Calculated properties

InGaZnO4 (amorphous, low density, 5.24 g/cm³), O atom (bonded to 2 Ga and 1 Zn; to 2 Ga and 2 Zn without the defect; 2.74 Å from the defect) at an O vacancy holding one H (charge -1; as H on metal; the missing O was bonded to 2 Ga and 1 Zn; nearest metals Ga at 1.7 Å, Ga at 1.8 Å, Zn at 3.1 Å, Zn at 3.3 Å and In at 3.4 Å) by LAK on r2SCAN geometries (remark: such values missed their lab check; a learned potential made the glass; metals trap two of the electrons, and in HSE06 such forms are almost never as stable as charge +1) -> electric quadrupole coupling constant C_Q of the O-17 nucleus -3.78 MHz